Simulation summary

RPBE predicts that B at the hcp Ru (21-31) twin grain boundary (one solute per 0.93 nm² of boundary area) (remark: the same calculation in r2SCAN missed its lab check) has a minimum segregation energy over all sites, relative to an interstitial site in bulk Ru (negative if bound) of -2.09 eV.
r²SCAN predicts that N at the Ru(0001)/Ta-terminated WC-type TaN(0001) coincidence interface (most stable interstitial site, solute density one per 1.01 nm², cells matched 16:13 at the surfaces, in-plane twist 13.9°, TaN strains 2.2% and 2.2%) (remark: not checked against measurements; an idealized interface, with no sites tried inside the TaN) has a segregation energy relative to an interstitial site in bulk Ru (negative = favorable segregation) of -3.16 eV.
r²SCAN gives C at the coincidence-site interface joining Ru(0001) to TiN(001) (most stable interstitial site, solute density one per 1.01 nm², cells matched 16:11 at the surfaces, in-plane twist 4.3°, TiN strains 3.1% and -0.2%) (remark: not checked against measurements; an idealized interface, with no sites tried inside the TiN) a segregation energy relative to an interstitial site in bulk Ru (negative = favorable segregation) of -0.91 eV.